First-principles data

When a Ba2 Pd1 Pt1(100) slab [#11] (film thickness 11.4 Å) is calculated with hybrid DFT (HSE06), the WF is 2.51 eV.